Simulation summary

Crystal; Case; Theory; Remark; Result
a 2-atom Sn cluster on Cu(100); lowest flat-lying form; r²SCAN+rVV10; -; "shortest Sn-Sn distance within the cluster 2.93 Å; shortest distance to a surface Cu atom 2.58 Å; net Bader charge on the cluster 0.40 e; net Hirshfeld spin moment on the cluster 0.0 μB; adhesion energy against the free cluster frozen in this shape (positive if bound) 5.73 eV"
Sn2 cluster on Co(0001); energetically best arrangement flat on the substrate; RPBE; -; "shortest Sn-Sn distance within the cluster 3.18 Å; shortest distance to a surface Co atom 2.62 Å; net Bader charge on the cluster 0.52 e; net Hirshfeld spin moment on the cluster 0.4 μB; adhesion energy against the free cluster frozen in this shape (positive if bound) 4.91 eV"
Sn6 cluster on Ta(110); most stable structure that is 3D or stands on the surface; r²SCAN+rVV10; -; "shortest Sn-Sn distance within the cluster 2.95 Å; shortest distance to a surface Ta atom 2.74 Å; net Bader charge on the cluster -1.44 e; net Hirshfeld spin moment on the cluster 0.0 μB; adhesion energy against the free cluster frozen in this shape (positive if bound) 14.17 eV"
a 5-atom Sn cluster on α-cristobalite SiO2(101) with 4.9 single silanols per nm²; lowest flat-lying form; r²SCAN+rVV10; the flat form isn't level; "shortest Sn-Sn distance within the cluster 2.73 Å; shortest distance to a surface H atom 2.99 Å; net Bader charge on the cluster 0.19 e; net Hirshfeld spin moment on the cluster 0.0 μB; adhesion energy against the free cluster frozen in this shape (positive if bound) 0.75 eV"
cluster of 6 Sn atoms on the bare MgO(100) surface; energetically best arrangement flat on the substrate; r²SCAN+rVV10; the flat form isn't level; "shortest Sn-Sn distance within the cluster 2.75 Å; shortest distance to a surface O atom 2.23 Å; net Bader charge on the cluster -0.20 e; net Hirshfeld spin moment on the cluster 0.0 μB; adhesion energy against the free cluster frozen in this shape (positive if bound) 2.59 eV"
cluster of 5 Sn atoms on adsorbate-free tetragonal W2N(001) isostructural with β-Mo2N; most stable structure that is 3D or stands on the surface; PBEsol; the surface is metastable, as it has a lower form; "shortest Sn-Sn distance within the cluster 2.82 Å; shortest distance to a surface N atom 2.54 Å; net Bader charge on the cluster -0.06 e; net Hirshfeld spin moment on the cluster 0.0 μB; adhesion energy against the free cluster frozen in this shape (positive if bound) 11.90 eV"
a 3-atom Sn cluster on monolayer MoS2; lowest flat-lying form; r²SCAN+rVV10; -; "shortest Sn-Sn distance within the cluster 3.02 Å; shortest distance to a surface S atom 2.58 Å; net Bader charge on the cluster 0.63 e; net Hirshfeld spin moment on the cluster 0.0 μB; adhesion energy against the free cluster frozen in this shape (positive if bound) 1.52 eV"
Sn_3 cluster on the clean Ta-terminated θ-TaN(0001) surface; energetically best arrangement flat on the substrate; PBEsol; -; "shortest Sn-Sn distance within the cluster 3.12 Å; shortest distance to a surface Ta atom 2.89 Å; net Bader charge on the cluster -0.56 e; net Hirshfeld spin moment on the cluster 0.0 μB; adhesion energy against the free cluster frozen in this shape (positive if bound) 9.39 eV"
Sn4 cluster on W(110); energetically best arrangement flat on the substrate; r²SCAN+rVV10; -; "shortest Sn-Sn distance within the cluster 3.00 Å; shortest distance to a surface W atom 2.75 Å; net Bader charge on the cluster -0.10 e; net Hirshfeld spin moment on the cluster 0.0 μB; adhesion energy against the free cluster frozen in this shape (positive if bound) 13.27 eV"
a 3-atom Sn cluster on bare GaN(10-10); lowest heaped or upright form; r²SCAN+rVV10; -; "shortest Sn-Sn distance within the cluster 2.66 Å; shortest distance to a surface N atom 2.17 Å; net Bader charge on the cluster 0.44 e; net Hirshfeld spin moment on the cluster 0.0 μB; adhesion energy against the free cluster frozen in this shape (positive if bound) 3.28 eV"
cluster of 4 Sn atoms on the bare TiN(100) surface; energetically best arrangement flat on the substrate; r²SCAN+rVV10; -; "shortest Sn-Sn distance within the cluster 3.06 Å; shortest distance to a surface N atom 2.31 Å; net Bader charge on the cluster 0.13 e; net Hirshfeld spin moment on the cluster 0.0 μB; adhesion energy against the free cluster frozen in this shape (positive if bound) 5.54 eV"
Sn_6/graphene; energetically best arrangement flat on the substrate; r²SCAN+rVV10; -; "shortest Sn-Sn distance within the cluster 2.72 Å; shortest distance to a surface C atom 3.59 Å; net Bader charge on the cluster 0.11 e; net Hirshfeld spin moment on the cluster 0.0 μB; adhesion energy against the free cluster frozen in this shape (positive if bound) 0.95 eV"